* corundum-type Ga$_{2}$O$_{3}$, ε_[0001] = +2%, uniaxial: PBEsol mean lateral strain ε$_{lat}$ -0.452 %
* CdHg4S5 (R3m): Stillinger-Weber (force field) bulk elastic modulus 67 GPa
* TiNiSi4 (R-3m): MACE-MPA-0 (machine-learned potential) elastic constant C$_{44}$ 81.29 GPa
* MgZn3O4 (Amm2): MACE-MPA-0 (machine-learned potential) ΔH$_{f}$ -1.9 eV/atom
* MgZn$_{3}$Te$_{4}$ (Pmm2): PBE unit cell dimension a 4.422 Å, b lattice parameter 8.873 Å, unit-cell edge length c 6.270 Å, theoretical density 4.933 g/cm³, nearest-neighbor distance averaged over all atoms 2.695 Å
* MgHgSe$_{2}$ (R3m), under biaxial strain of +0.8% in the (0001) plane: MACE-MPA-0 (machine-learned potential) (remark: without LO-TO splitting) highest phonon wavenumber at q = 0 (without LO–TO splitting) 259 1/cm
* NaLiNb$_{2}$O$_{6}$ (R3), ε_[0001] = +1.5%, uniaxial: PBE orientationally averaged effective hole mass (harmonic average) 2.872 m0, strain-induced change in total energy 1.146 meV/atom, uniaxial stress (tension positive) 2.344 GPa
* Zn$_{5}$S$_{2}$Se$_{2}$Te (I$\bar{4}$m2), ε_[001] = +2%, uniaxial: PBEsol strain-induced change in total energy 1.274 meV/atom, uniaxial stress (tension positive) 0.991 GPa
* Ga$_{2}$TeSe (P$\bar{6}$m2): PET-OMat-S+D3(BJ) (machine-learned potential) ΔH$_{f}$ -0.4 eV/atom
* Fe$_{2}$Ni$_{4}$GeSi (P4/mmm): PET-OMat-S (machine-learned potential) atomic volume 11 Å³ per atom
* InGaAl₂O₆ (R3), at 7.5 GPa: WC theoretical band gap 3.3 eV
* LaYO$_{3}$ (P3m1), under biaxial strain of -2.4% in the (0001) plane: PET-OMat-S (machine-learned potential) atomic volume 15 Å³ per atom
* ZrVN$_{2}$ (P$\bar{3}$m1): RPBE theoretical band gap 0.0 eV
* In$_{3}$Al$_{2}$GaP$_{3}$As$_{3}$ (Cm), ε_[001] = -2%, uniaxial: PBE orientationally averaged effective hole mass (harmonic average) 0.162 m0, strain-induced change in total energy 2.873 meV/atom, uniaxial stress (tension positive) -1.878 GPa
* WMo$_{3}$O$_{12}$, free-standing 2D crystal, in-plane ε$_{xx}$ = ε$_{yy}$ = -1%: GLLB-SC orientationally averaged effective hole mass (harmonic average) 1.278 m0
* MoO$_{2}$, free-standing 2D crystal: PBE nearest-neighbor distance averaged over all atoms 2.041 Å, out-of-plane distance between the outermost atoms 2.454 Å, unit cell dimension a 2.826 Å, average distance from the Mo site to its 6 nearest neighbors 2.041 Å
* ZnGaAlSe$_{4}$ (I$\bar{4}$), at 2 GPa: PBEsol static dielectric constant 10
* KMgLaTeO$_{6}$ (F$\bar{4}$3m): PBE (remark: doubtful) orientationally averaged effective hole mass (harmonic average) 1.254 m0
* WMo$_{2}$N$_{3}$ (Cmc2$_{1}$): PET-OMAD-S (machine-learned potential) softest optical mode frequency at q = 0 (negative if unstable) 116.7 1/cm
* Sn$_{3}$S$_{4}$Se$_{2}$ (P3m1): LDA (remark: doubtful: it includes the strain energy of another functional's geometry) ΔH$_{f}$ -0.4 eV/atom
* TiRh$_{2}$Al (P4/mmm): RPBE DOS near E$_{F}$ (about ±0.2 eV) 0.853 states/eV per atom, mean Fermi speed 2.861 10⁵ m/s
* Ba$_{3}$SrMn$_{4}$O$_{12}$ (P$\bar{3}$m1): HSE06 (remark: not the ground state) net spin moment 0.6 μ_B/atom
* LiBiSn$_{2}$O$_{6}$ (P4/mmm): MACE-MPA-0 (machine-learned potential) bulk elastic modulus 150 GPa
* SrPbAsBr (Pmm2): PET-OMat-S+D3(BJ) (machine-learned potential) ΔH$_{f}$ -0.8 eV/atom